First-principles data

We ran r2SCAN+rVV10 on the reaction Mo(MeCp)(CO)2(NO) → O* + C8H7MoNO2* (Mo(MeCp)(CO)2(NO) = dicarbonyl(methylcyclopentadienyl)(nitrosyl)molybdenum) at a full inhibitor layer of (dimethylamino)trimethylsilane (bound by SiMe3(NMe2) → SiC5H14N* + ½ H2; 2.0 per nm²), less one molecule per cell, on Mo (110), bare (lateral cell area: 1.54 nm²) (remark: not checked against measurements) and found that its reaction energy (from the separated reactants to the adsorbed products) is -9.86 eV.
We ran optB88-vdW//r2SCAN+rVV10 on the reaction Ru(PhEt)(Et-chd) → Ru(PhEt)* + Et-chd* (Ru(PhEt)(Et-chd) = (1-ethyl-1,4-cyclohexadiene)(ethylbenzene)ruthenium) at a full inhibitor layer of (dimethylamino)trimethylsilane (bound by SiMe3(NMe2) → SiC5H14N* + ½ H2; 1.9 per nm²) on Ru (0001), bare (lateral cell area: 1.57 nm²) (remark: not checked against measurements; a spectator ligand has slipped on or left its metal; the inhibitors move aside, over an unknown barrier) and found that its reaction energy (from the separated reactants to the adsorbed products) is -1.09 eV.